{"formula": "antimonselite (antimony triselenide)", "case": "point defect Mo(i)", "xc": "HSE06", "remark": "a lower state may be missing; less sure for a partly filled d or f shell; this method missed its lab check", "E(+3/−2) - E_VBM [eV]": 1.06, "E_CBM - E(+3/−2) [eV]": 0.38}
{"formula": "an adatom of Ti on free-standing monolayer WSe2 (2H) under 2% biaxial compression", "xc": "HSE06", "remark": "such values missed their lab check", "E(+2/+1) - E_VBM [eV]": -0.05, "E_CBM - E(+2/+1) [eV]": 2.21, "position of the +2/+1 defect transition level relative to E_vac [eV]": -5.46}
{"formula": "diamond cubic Si", "sg": "Fd-3m", "case": "As on Si's site next to Sb on Si's site, net spin 0 μB at charge +2 and 1 μB at charge +1", "xc": "r2SCAN", "remark": "the pair isn't bound at some charges; this method missed its lab check", "E(+2/+1) - E_VBM [eV]": 0.46, "E_CBM - E(+2/+1) [eV]": 0.31}
{"formula": "rutile GeO2", "sg": "P42/mnm", "case": "Ga on Ge's site, net spin 1 μB at charge 0 and 0 μB at charge -1", "xc": "DD-r2SCAN", "E(0/−1) - E_VBM [eV]": 0.92, "E_CBM - E(0/−1) [eV]": 4.08}
{"formula": "amorphous CaMgSi2O6 with one added La atom", "case": "mean over cells' lowest sites", "xc": "DD-PBE0 on r2SCAN geometries", "remark": "not checked against measurements; a learned potential made the glass", "E(+3/+1) - E_VBM [eV]": 5.39}
{"formula": "rhombohedral perovskite LAO", "case": "point defect C(La)", "xc": "r2SCAN with HSE06 band edges", "remark": "r2SCAN misplaces the host's 4f levels; a charge may not be stable; an unsure finite-size correction; the host's gap may be too narrow; this method missed its lab check", "E(−2/−3) - E_VBM [eV]": 5.22, "E_CBM - E(−2/−3) [eV]": 0.09}
{"formula": "magnesium aluminum oxide spinel", "case": "point defect Si(O)", "xc": "HSE06", "remark": "an unsure finite-size correction; the host's gap may be too narrow", "E(+5/+4) - E_VBM [eV]": 1.42, "E_CBM - E(+5/+4) [eV]": 5.76}
{"formula": "wurtzite zinc(II) oxide", "case": "Cu(Zn)-V(O) pair, net spin 1 μB at charge +2 and 0 μB at charge +1", "xc": "r2SCAN", "remark": "this method missed its lab check", "E(+2/+1) - E_VBM [eV]": 0.65, "E_CBM - E(+2/+1) [eV]": 0.61}